DFT results

Q: What does binary-encounter-Bethe (BEB) theory on Hartree-Fock orbitals with an ωB97M-V threshold give for gaseous WSCl2 (name: dichlorosulfidotungsten) (remark: not checked against measurements; Hartree-Fock's electronic state may differ from DFT's; a ground state's spin is unsure)?
A: The maximum total electron-impact ionization cross section is 13.7 Å² and the electron energy at which the ionization cross section peaks is 69 eV.

Task: estimate the HSE06+D3(BJ)//r2SCAN+rVV10 result for Au_2 on α-cristobalite SiO2(101) with 4.9 F/nm² (minimum-energy configuration found, non-reacted with the surface) (remark: the same calculation in r2SCAN+rVV10 missed its lab check).
Answer: Eb/n relative to isolated adatoms (positive = attractive) 1.10 eV, E_detach (one atom to an isolated adatom) 2.20 eV and energy released per atom on forming the adsorbed cluster from free gas-phase atoms (positive if exothermic) 1.35 eV

Task: estimate the RPBE//rev-vdW-DF2 result for PO adsorbed on Al-terminated RuAl(100) (remark: the same calculation in rev-vdW-DF2 missed its lab check).
Answer: formation energy (gas-phase references: H2O, PH3, H2) -0.99 eV

Task: estimate the r2SCAN+rVV10 result for the reaction O-H* + MoO2Cl2 → O-MoO2Cl* + HCl at a full inhibitor layer of butyl(dimethylamino)dimethylsilane (bound by SiMe2(nBu)(NMe2) + H* → SiC6H15* + C2H7N; 2.7 per nm²) on amorphous Al2O3 with 7.2×10¹⁴ OH/cm² (cell footprint 1.11 nm²) (remark: one patch of a glass that a learned potential made; the slab has a lower form).
Answer: transition-state Bader charge of the reacting O atom -1.38 e, transition-state Bader charge of the reacting H atom 0.43 e, transition-state Bader charge of the reacting Mo atom 2.62 e and transition-state Bader charge of the reacting Cl atom -0.47 e